amorphous ternary oxide containing indium and gallium in a mole ratio of 1 to 2, O atom (bonded to 3 Ga; 2.47 Å from the defect) at an O vacancy holding two H (charge +2; as one H on metal and a hydroxyl; the missing O was bonded to 2 Ga; nearest metals Ga at 1.8 Å, Ga at 2.0 Å, Ga at 2.7 Å, In at 3.3 Å and In at 3.5 Å)
functional: LAK on r2SCAN geometries
remark: such values missed their lab check; a learned potential made the glass
C_Q (e²qQ/h) of ¹⁷O: 3.95 MHz

amorphous ternary oxide containing indium and gallium in a mole ratio of 1 to 5, O atom (bonded to 1 In and 2 Ga; 3.46 Å from the defect) at interstitial H (charge -1; as H on metal; nearest metals Ga at 1.6 Å, Ga at 2.9 Å, In at 3.4 Å, In at 3.4 Å and Ga at 3.5 Å)
functional: r2SCAN
remark: such values missed their lab check; a learned potential made the glass; usually not the lowest form at this charge
C_Q (e²qQ/h) of ¹⁷O: 5.31 MHz
quadrupole asymmetry parameter η: 0.24

amorphous ternary oxide containing indium and zinc in a mole ratio of 2 to 1, O atom (bonded to 1 In and 2 Zn; to 1 In and 3 Zn without the defect; 2.99 Å from the defect) at two interstitial H from a split H2 (charge 0; as one H on metal and a hydroxyl; the metals nearest to either H are Zn at 1.6 Å, Zn at 1.7 Å, In at 2.6 Å, Zn at 2.6 Å and In at 2.6 Å)
functional: HSE06 on r2SCAN geometries
remark: such values missed their lab check; a learned potential made the glass
C_Q (e²qQ/h) of ¹⁷O: 4.22 MHz

amorphous In-Ga-Zn oxide (In:Ga:Zn = 2:3:1), O atom (bonded to 2 In, 1 Ga and 1 Zn at 1.92 to 2.36 Å), defect-free, quenched sample 6
functional: HSE06 on r2SCAN geometries
remark: such values missed their lab check; a learned potential made the glass; the sign means little, as η is near 1
C_Q (e²qQ/h) of ¹⁷O: 1.31 MHz

amorphous ternary oxide containing gallium and zinc in a mole ratio of 5 to 1, O atom (bonded to 2 Ga and 1 Zn; 3.07 Å from the defect) at an O vacancy (charge 0; the missing O was bonded to 2 Ga and 1 Zn; nearest metals Ga at 1.6 Å, Ga at 1.7 Å, Zn at 2.6 Å, Ga at 3.0 Å and Ga at 3.3 Å)
functional: r2SCAN
remark: such values missed their lab check; a learned potential made the glass
C_Q (e²qQ/h) of ¹⁷O: 6.34 MHz
quadrupole asymmetry parameter η: 0.39

amorphous InGaZnO$_4$ quenched at 3 K/ps, O atom (bonded to 2 In, 1 Ga and 1 Zn; 2.74 Å from the defect) at an O vacancy (charge +2; the missing O was bonded to 1 In and 1 Ga; nearest metals In at 2.3 Å, Zn at 2.9 Å, Ga at 3.1 Å, In at 3.2 Å and In at 3.3 Å)
functional: HSE06 on r2SCAN geometries
remark: such values missed their lab check; a learned potential made the glass; includes a lasting rearrangement of the glass
C_Q (e²qQ/h) of ¹⁷O: -2.15 MHz